First-principles data

r2SCAN+SOC gives Au7 Sn1 in Fm-3m a density of states within about 0.2 eV of the Fermi level of 0.284 states/eV per atom.
PBEsol gives Hg1 Mg1 Te4 Zn2 in P-4m2 a lowest optical phonon at the zone centre (negative if imaginary) of 27.71 cm⁻¹.
Measurements on PtSe2 (P-3m1) find a density of 9.53 g/cm³ and a = 3.724, c = 5.062 Å (trigonal, C6). r2SCAN+rVV10 gives sudovikovite (PtSe2) a density of 9.253 g/cm³, a mean distance to the nearest neighbour of 2.515 Å, a lattice constant a of 3.731 Å, a lattice constant c of 5.255 Å and a mean distance from the Pt site to its 6 nearest neighbours of 2.515 Å.
HSE06 gives Au4 Mg1 Ti1 in Cmmm an elastic Debye temperature of 250.1 K.